First-principles data

Ti$_2$GeO$_6$ (C2, No. 5) | PBEsol (remark: doubtful) | theoretical energy gap: 3.81 eV
InGaAlBSb4 (Cm) | PET-MAD-S 1.6 (machine-learned potential) | volume per atom: 27.5 Å³ per atom
HfIr$_3$ (Pm$\bar{3}$m, No. 221), Y$_\text{Hf}$, 1/8 substitution | r²SCAN (remark: doubtful) | substitution energy E$_{sub}$: 1.75 eV
NaMgF3 (Pnma), (001) surface, 5.3 Å film | PBEsol+D3(BJ) | E$_{vac}$ − E$_{VBM}$: 7.76 eV